We ran r2SCAN on HSE06 geometries on the (Zr_Al + N_i) complex in AlN (defect charge -1, electron spin 1/2, point symmetry ~C1) (remark: this charge is never the stable one) and found that its combined contribution of all aluminum atoms to the net spin magnetisation is 0.07 electrons, its combined contribution of all nitrogen atoms to the net spin magnetisation is 0.94 electrons and its combined contribution of all zirconium atoms to the net spin magnetisation is -0.01 electrons.

We ran PBEsol on HSE06 geometries on the (Ga_Al + N_O) complex in θ-Al2O3 (C2/m) (spin-1/2 center with net charge 0 and roughly C1 symmetry, on the aluminum site surrounded by 4 O at 1.77 Å on average and the oxygen site surrounded by 3 Al at 1.79 Å on average) and found that its combined contribution of all aluminum atoms to the net spin magnetisation is 0.00 electrons, its combined contribution of all gallium atoms to the net spin magnetisation is 0.00 electrons, its combined contribution of all nitrogen atoms to the net spin magnetisation is 0.78 electrons and its combined contribution of all oxygen atoms to the net spin magnetisation is 0.21 electrons.